Calculated properties

formula	space group	system	measured	method	result
BiAlRuTe5	P-3m1	-	-	r2SCAN+rVV10	volume 29 Å³/atom
tetragonal NbO₂	P-42₁m, #113	spin polarisation off	NbO2 (I41/a): formation enthalpy -799.3 kJ/mol (298 K)	DFT-r2SCAN	formation energy -2.8 eV/atom
orthorhombic O₃PbZr	-	-	-	r2SCANh	calculated band gap 3.9 eV
triclinic Cu₂O₆SeTi	P-1, #2	-	-	r2SCAN+rVV10	volume 12 Å³/atom